Computed values

formula & symmetry & functional & result \\
\hline
Cd2NdPd & Cmcm, No. 63 & DFT (r2SCAN) & average Bader charge of Nd 1.48 e; average Bader charge of Pd -1.01 e; average Bader charge of Cd -0.24 e \\
Cs2Cu2Te4Zr & C222, No. 21 & r²SCAN+rVV10 & linear pressure coefficient of Eg -69.5 meV/GPa; calculated dE_g/d ln V 1.85 eV; calculated logarithmic volume derivative of the minimum direct bandgap 1.48 eV; K 26.7 GPa \\
C18H12N2S2 & C2, No. 5 & hybrid DFT (HSE06) & calculated band gap 3.92 eV \\
Y4Bi3P & Cmmm & r²SCAN+rVV10 & intensity reflection coefficient at 450 nm 39 %; intensity reflection coefficient at 550 nm 35 %; intensity reflection coefficient at 633 nm 38 %; intensity reflection coefficient at 650 nm 38 % \\